At the GGA-PBEsol level, Mn2InB2 (Cmmm, orthorhombic) shows a D(E) averaged from about 0.2 eV below to about 0.2 eV above EF of 0.727 states/eV per atom.

At the r2SCAN+SOC level, TiIrPtNi (Pmmm, orthorhombic) (remark: doubtful: the cells may be in different spin or electronic states, so their differences needn't come from the stated change) shows a D(E) averaged from about 0.2 eV below to about 0.2 eV above EF of 0.777 states/eV per atom.

According to mBEEF, PdNi3Ge2 (P4mm, tetragonal) has a D(E) averaged from about 0.2 eV below to about 0.2 eV above EF of 0.196 states/eV per atom.

At the WC level, ordered Hf0.75Zr0.25N (P4/mmm, tetragonal) shows a D(E) averaged from about 0.2 eV below to about 0.2 eV above EF of 0.302 states/eV per atom.